{"compound": "GdNiO2", "space_group": "P4/mmm", "method": "TASK", "magnetic moment per atom [μB/atom]": 1.99}
{"compound": "CaCoCuSi2", "space_group": "I-4m2", "method": "DFT-PBEsol", "C33 [GPa]": 184.4, "C44 [GPa]": 69.94, "ν_VRH": 0.279, "longitudinal sound velocity v_l (polycrystalline) [km s⁻¹]": 6.320, "polycrystalline transverse sound velocity [km s⁻¹]": 3.498, "θ_D from elastic constants [K]": 469.1}
{"compound": "LaYMnRh2", "space_group": "Imm2", "method": "SevenNet-l3i5 (machine-learned potential)", "energy relative to the ordered Pmmm structure [meV per atom]": 1.015}
{"compound": "Sb8S9", "space_group": "R-3m", "method": "rev-vdW-DF2", "volume per atom [A^3/atom]": 25.1}